Calculated properties

With r2SCAN+D3(BJ), we obtain for Se10 V2 Zr3 [C2/m] an average V-site bond length (6 nearest neighbors) of 2.538 Å.

Calculations on HfVSe2Te2 [Cm] with r2SCAN+D3(BJ) yield an average V-site bond length (6 nearest neighbors) of 2.657 Å.

With rev-vdW-DF2, we obtain for HfZrV2Se2Te6 [Pm] an average V-site bond length (6 nearest neighbors) of 2.687 Å.

Calculations on Hf2 O8 Ti1 V1 [C2/m] with DFT-r2SCAN yield an average V-site bond length (6 nearest neighbors) of 1.963 Å.

With DFT-r2SCAN, we obtain for Ge3 Si1 V4 Zr4 [Pm] an average V-site bond length (6 nearest neighbors) of 2.590 Å.

Calculations on Hf2 Se4 Te2 V1 [C2/m] with r2SCAN+D3(BJ) yield an average V-site bond length (6 nearest neighbors) of 2.540 Å.

Calculations on S1 Se1 V1 [Cm] with r2SCAN+D3(BJ) yield an average V-site bond length (6 nearest neighbors) of 2.421 Å.

Calculations on C4 Ta1 Ti1 V2 [P2/m] with DFT-r2SCAN yield an average V-site bond length (6 nearest neighbors) of 2.111 Å.

Calculations on In2 Nb1 O8 V1 [P2] with DFT-PBEsol yield an average V-site bond length (6 nearest neighbors) of 1.903 Å.

With r2SCAN+rVV10, we obtain for HfVSe3Te [Pm] an average V-site bond length (6 nearest neighbors) of 2.605 Å.